Calculated properties

[r2SCAN] Mg₃Cd₃S₂Se₄ (space group P3m1), Cd-site Sb (next to 3 S and 1 Se), on 1 of 12 sublattice sites: cell parameter a = 4.237 Å, cell length c = 20.61 Å, average bond length at the dopant site (4 nearest neighbors) = 2.837 Å, relative change in mean atomic volume = 1.278 %
[PBEsol] Sc2PdCu (space group Fm-3m), neutral Sc vacancy, 32-atom cell: DOS near EF (about ±0.4 eV) = 0.727 states/eV per atom
[MS-PBEl] Mg2YPd4Al (space group R-3m): DOS near EF (about ±0.4 eV) = 0.392 states/eV per atom
[SCAN+rVV10] MgLa₂Ge₂ (space group P4/mbm), neutral La self-interstitial, supercell size: 30 atoms, reference: pure elements (remark: doubtful: it includes the strain energy of another functional's geometry): formation energy = 2.5 eV
[rVV10] TlBr₂I (space group C2/m), Br-site Se, on 1 of 16 sublattice sites: calculated largest Eg near the Fermi energy = 0.804 eV, calculated gap between the highest occupied and lowest unoccupied levels = 0.000 eV
[PBEsol+D3] BaMgO₂ (space group P4/nmm), O-site H (6-fold site), on 1 of 16 sublattice sites (remark: doubtful): net spin magnetisation per cell = 0.001 Bohr magnetons, maximum site-projected spin moment = 0.000 Bohr magnetons
[optPBE-vdW] La₂YLu₃O₉ (space group P3m1), Lu-site Sc (site 2 of 3), on 1 of 9 sublattice sites: calculated largest Eg near the Fermi energy = 3.854 eV, calculated gap between the highest occupied and lowest unoccupied levels = 3.854 eV
[rev-vdW-DF2] BeTlSbCl₆ (space group P3): average electron effective mass = 1.69 m₀
[PBEsol] PtTe2 (space group P-3m1), In substituting for Pt, 1 in 9 (remark: doubtful: it relaxed to a cell whose proportions differ from the given one's by over 8%): DOS near EF (about ±0.4 eV) = 0.417 states/eV per atom
[MACE-MPA-0 (machine-learned potential)] BiGaSnTe (space group R3m), neutral vacant Bi site, supercell size: 28 atoms, reference: pure elements (remark: doubtful: it includes the strain energy of another functional's geometry): formation energy = 0.2 eV
[WC] CdZn₂O₃ (space group I-4m2): calculated energy band gap = 0.2 eV
[rev-vdW-DF2] ordered LaPdSi₀.₅Ge₁.₅ (space group Amm2) (remark: doubtful: it includes the strain energy of another functional's geometry): LaPdGe₂–LaPdSi₂ mixing energy (Cmcm endmembers as reference) = 15.92 meV/atom
[DD-PBE0+SOC] ordered Cd₀.₄Zn₀.₆Te (space group R3m): calculated largest Eg near the Fermi energy = 1.246 eV, calculated gap between the highest occupied and lowest unoccupied levels = 1.246 eV; vs experiment: Cd0.4Zn0.6Te (alloy, zincblende, F-43m): optical gap 1.7 eV (film, direct, thermally evaporated, annealed at 400 C in Ar, UV-VIS-NIR spectroscopy)
[HSE06] NbIrCu4 (space group F-43m), Zn substituting for Cu, 1 in 16: DOS near EF (about ±0.4 eV) = 0.284 states/eV per atom
[LDA] InGa2As2Sb (space group Imm2), (100) surface, 4.2 Å film: ionization potential = 5.1 eV
[optB86b-vdW] MgHg₂Te₃ (010) surface (space group Cc), 20.6-Å-thick slab (remark: doubtful: it includes the strain energy of another functional's geometry): surface energy per unit area = 0.4 J m⁻²
[r2SCAN] Ta₄Nb₂C₃ (space group P3m1), neutral vacant Nb site (site 2 of 2), supercell size: 36 atoms, reference: pure elements: formation energy = 5.1 eV
[PET-MAD-S 1.6 (machine-learned potential)] MgRuGa (space group Amm2): bulk modulus B = 121 GPa
[PBEsol] ordered YGa₀.₇₅Al₀.₂₅ (space group Pmm2), neutral Y on the Ga site (site 3 of 3), supercell size: 32 atoms, reference: pure elements: formation energy = 2.5 eV
[r2SCAN] Ag₂In₃ (space group C2/m): formation energy per atom = 0.0 eV/atom
[r2SCAN] Ru3AuAl4 (space group Pmmm), Co substituting for Ru (14-fold site), 1 in 12: energy of substitution = 0.9 eV
[HSEsol] Ag₄Cu (space group Cmcm): DOS near EF (about ±0.2 eV) = 0.221 states/eV per atom
[r2SCAN+SOC] Sc₅AsTe₅ (100) surface (space group C2/m), 18.1-Å-thick slab: E_vac − EF = 3.9 eV
[r2SCAN] ordered La₂FeAl₀.₅Ga₀.₅C (space group I4/mmm): volumetric mass density = 5.948 g/cm3, mean nearest-neighbor separation = 2.491 Å, cell parameter a = 7.673 Å, cell length c = 7.474 Å, mean bond length at the Ga site for 8-fold coordination = 3.294 Å, mean bond length at the Al site for 8-fold coordination = 3.294 Å